First-principles data

* (100) facet of HfF₄, reaction Hf* + 4 F* + 2 N2H4(g) → Hf vacancy + HfF4(N2H4)2(g) at a top Hf atom (originally bonded to 6 F), 1.52 nm^2 surface supercell: r2SCAN+rVV10 (remark: not checked against measurements) overall ΔE per removed atom 1.28 eV
* amorphous ternary oxide containing indium and gallium in a mole ratio of 1 to 2, In atom (with a share of the trapped electrons; neighbours O at 2.14, 2.15, 2.18 and 2.32 Å; nearest metal Ga at 2.68 Å; 4.67 Å from the defect) at an O vacancy holding one H (charge -1; as H on metal; the missing O was bonded to 3 Ga; nearest metals Ga at 2.0 Å, Ga at 2.0 Å, Ga at 2.6 Å, In at 3.2 Å and Ga at 3.3 Å): r2SCAN (remark: such values missed their lab check, which had only other elements; a learned potential made the glass; metals trap two of the electrons, and in HSE06 such forms are almost never as stable as charge +1) ¹¹⁵In quadrupolar coupling constant C_Q 390 MHz, electric field gradient asymmetry parameter 0.44
* amorphous ternary oxide containing gallium and zinc in a mole ratio of 1 to 1, Ga atom (bonded to 5 O; 2.83 Å from the defect) at an O vacancy with one H 4.0 Å away (charge -1; as H on metal; the missing O was bonded to 2 Ga and 2 Zn; the metals nearest to the vacant site are Ga at 1.3 Å, Zn at 1.8 Å, Zn at 2.1 Å, Zn at 3.2 Å and Zn at 3.4 Å): LAK on r2SCAN geometries (remark: such values missed their lab check; a learned potential made the glass; metals trap two of the electrons) gallium-71 quadrupolar coupling C_Q -21.8 MHz
* β-Si₃N₄(0001) (NH₂: 6.0/nm², NH: 6.0/nm²), reaction N-InMe(NH2)* + NH3 → N-In(NH2)2* + CH4 (co-reactant's ligand exchange; following N-H* + InMe3 → N-InMe2* + CH4 and then N-InMe2* + NH3 → N-InMe(NH2)* + CH4; the grafted In is bonded to one N and two NH2 of the surface), slab area 1.50 nm² per cell: HSE06-D3(BJ)//r2SCAN+rVV10 lowest unoccupied energy level of the product slab with respect to vacuum, without any gaseous by-product -1.02 eV